Calculated properties

MnCl [I4/mmm, #139] was studied in r²SCAN+U+rVV10, where its strain ε of the best symmetry-retaining coincidence lattice with ZnO(0001) equals 4.5 %, its smallest commensurate supercell area on ZnO(0001) with strain ≤ 2% equals 54 Å², its epitaxial strain on Ni(001) (best simple symmetry-preserving lattice match) equals 4.5 % and its epitaxial strain on ZnO(0001) (best simple match) equals 4.5 %.